Calculated properties

Task: estimate the r2SCAN-L result for tetragonal CuNi₂Pt₂Ru₃ (I4mm, tetragonal) (remark: doubtful: it includes the strain energy of another functional's geometry).
Answer: ΔE_f 0.14 eV/atom

Task: estimate the r2SCAN result for a substitutional Al impurity at the Co site in cubic CoSc (Pm3̄m, cubic) (1 out of 16) (remark: doubtful: the moment doesn't fit the electron count, so bands are partly filled on this k-mesh).
Answer: total spin moment per cell 5.704 μB and maximum site-projected spin moment 1.258 μB

Q: What does r2SCAN give for the (100) surface plane of tetragonal Ag₂AuIn (I4/mmm, tetragonal) (film thickness 6.1 Å) (remark: doubtful)?
A: The workfunction is 4.38 eV.

Task: estimate the TM result for neutral B at an interstitial site in orthorhombic Au₃Cu₁₃ (Amm2, orthorhombic) (supercell of 32 atoms).
Answer: DOS within ~0.4 eV of E_F 0.299 states/eV per atom